Computed values

| Formula | Space group | System | measured | Theory | Remark | Maximum zone-center phonon frequency (no LO-TO splitting) [cm⁻¹] |
|---|---|---|---|---|---|---|
| SrS | Fm-3m, no. 225 | cell parameters taken from SrSe | unstrained SrS (Fm-3m): zone-centre TO phonon 185 cm⁻¹ | r²SCAN | without LO-TO splitting | 139 |